Simulation summary

compound & space group & theory & result \\
\hline
InGeSe$_3$ & P-31m & PBEsol, with HSE06's band energies & product of the electron mobility and the 3/2 power of the relative DOS effective mass 28 cm²/(V s); electron mobility along the c axis of a tetragonal, trigonal or hexagonal crystal 360 cm²/(V s) \\
chalcopyrite AgAlSe2 & I-42d & PBEsol, with HSE06's band energies & product of the electron mobility and the 3/2 power of the relative DOS effective mass 42 cm²/(V s); mobility of electrons parallel to the crystallographic c axis 650 cm²/(V s) \\
ordered Mg$_{0.5}$Zn$_{0.5}$S & P-4m2 & PBEsol, with HSE06's band energies & product of the electron mobility and the 3/2 power of the relative DOS effective mass 34 cm²/(V s); electron mobility along the c axis of a tetragonal, trigonal or hexagonal crystal 300 cm²/(V s) \\
defect chalcopyrite cadmium gallium selenide & I-4 & PBEsol, with HSE06's band energies & product of the electron mobility and the 3/2 power of the relative DOS effective mass 36 cm²/(V s); mobility of electrons parallel to the crystallographic c axis 420 cm²/(V s) \\
scheelite-type calcium selenate & - & PBEsol, with HSE06's band energies & product of the electron mobility and the 3/2 power of the relative DOS effective mass 16 cm²/(V s); electron mobility along the c axis of a tetragonal, trigonal or hexagonal crystal 39 cm²/(V s) \\
stannite CuZn$_2$InSe$_4$ & - & PBEsol, with HSE06's band energies & product of the electron mobility and the 3/2 power of the relative DOS effective mass 75 cm²/(V s); electron mobility along the c axis of a tetragonal, trigonal or hexagonal crystal 1500 cm²/(V s) \\
ZnBeTe$_2$ & P-4m2 & PBEsol, with HSE06's band energies & product of the electron mobility and the 3/2 power of the relative DOS effective mass 55 cm²/(V s); electron mobility along the c axis of a tetragonal, trigonal or hexagonal crystal 360 cm²/(V s) \\
zirconium dichloride & P6$_3$/mmc & PBEsol, with HSE06's band energies & product of the electron mobility and the 3/2 power of the relative DOS effective mass 270 cm²/(V s); μ(m*$_{DOS}$/m$_0$)^(3/2) for holes 900 cm²/(V s); basal-plane hole mobility (tetragonal, trigonal or hexagonal crystal) 700 cm²/(V s); electron mobility along the c axis of a tetragonal, trigonal or hexagonal crystal 71 cm²/(V s); ambipolar mobility μ$_a$ 142 cm²/(V s) \\
barium zincate & P3$_1$21 & PBEsol, with HSE06's band energies & product of the electron mobility and the 3/2 power of the relative DOS effective mass 16 cm²/(V s); electron mobility along the c axis of a tetragonal, trigonal or hexagonal crystal 72 cm²/(V s) \\
LiNbO3-type ZnSnO3 & R3c & PBEsol, with HSE06's band energies & product of the electron mobility and the 3/2 power of the relative DOS effective mass 28 cm²/(V s); mobility of electrons parallel to the crystallographic c axis 210 cm²/(V s) \\
Cd$_3$BeS$_4$ & I-42m & PBEsol, with HSE06's band energies & product of the electron mobility and the 3/2 power of the relative DOS effective mass 32 cm²/(V s); electron mobility along the c axis of a tetragonal, trigonal or hexagonal crystal 300 cm²/(V s) \\